First-principles data

HSE06 gives ordered TiPtGe0.5Si0.5 [P-4m2] (+1.2% biaxial strain in the (001) plane) a theoretical lowest direct bandgap of 1.618 eV. evGW0@r2SCAN predicts that chalcopyrite zinc germanium diarsenide [I-42d] has a theoretical lowest direct bandgap of 1.156 eV. As measured, it has a band gap of 1.16 eV (chalcopyrite).